According to PET-MAD-S 1.6 (machine-learned potential), InAlSb2 (Ima2) has an atomic volume of 32.1 Å³ per atom.
According to r2SCAN, NaBi (P4/mmm) has an average DOS within approximately ±0.2 eV of the Fermi level of 0.320 states/eV per atom and an average Fermi velocity of 12.43 10⁵ m/s.
At the PBEsol level, BaMgTe4 (P21/c) shows an atomic volume of 36.1 Å³ per atom.
At the SevenNet-l3i5 (machine-learned potential) level, Zr4AlN3 (P63/mmc) shows a formation enthalpy of -1.42 eV atom⁻¹.
At the PET-OMat-S (machine-learned potential) level, TiMo (R-3m) shows a total energy with respect to the C2/m structure of 99.12 meV/atom.
At the r²SCAN+rVV10 level, SnMoS2Se2 (P3m1) (ε_biax = -0.8% in the (0001) plane) shows an average DOS within approximately ±0.2 eV of the Fermi level of 0.215 states/eV per atom.
According to PBEsol, HfZrN2 (Fdd2) has an average DOS within approximately ±0.4 eV of the Fermi level of 0.253 states/eV per atom and a relative energy vs. P-6m2 ordering of 0.554 meV/atom.
According to PBE, GaAlNP (Pmm2) (remark: without LO-TO splitting) has a highest Γ-point phonon frequency of 549 cm-1.
According to PBEsol, M'-type lutetium tantalate has a reciprocal of the direction-averaged inverse hole effective mass of 1.901 m₀.
According to AM05, ZrPtGe (F-43m) has a calculated electronic band gap of 1.24 eV.
At the PBEsol level, MgO (P42/mnm) shows a static dielectric constant ε0 of 5.7. In experiments on MgO (Fm-3m), the static permittivity is 9.8 (at 10 GHz).
At the PBEsol level, AlW6 (Fmmm) shows an average DOS within approximately ±0.2 eV of the Fermi level of 0.480 states/eV per atom.
According to PBE, Pb2BiTaO6 (P4/mmm) (external pressure of 9 GPa) has a unit-cell parameter a of 4.170 Å, a lattice parameter c of 8.387 Å, a ρ_calc of 10.25 g/cm³, an average nearest-neighbor distance of 2.210 Å, a shortest center-to-vertex distance in the O coordination polyhedron of 1.931 Å and a distance from oxygen to the furthest atom in its first coordination sphere of 2.085 Å.
According to r2SCAN, Li2BiCoO4 (Cm) has a maximum atom-resolved spin moment of 2.770 Bohr magnetons.
According to PBE+D3(BJ), Sb4SeS (P-3m1) has an atomic volume of 26.5 Å³ per atom.
At the PBEsol level, rocksalt zirconium monocarbide (Fm-3m) (ε_biax = +0.8% in the (110) plane) shows a calculated electronic band gap of 0.00 eV.